According to SCAN, Ga<sub>2</sub>InB<sub>3</sub>N<sub>6</sub> in P-62m, no. 189 (remark: doubtful: the result may owe much to the strain of another method's geometry) has an electron band mass of 0.31 m0.

According to HSE06+D3(BJ), C<sub>20</sub>H<sub>8</sub>N<sub>2</sub>S<sub>4</sub> in P2<sub>1</sub>, no. 4 (P = 6 GPa) has an electron band mass of 4.67 m0.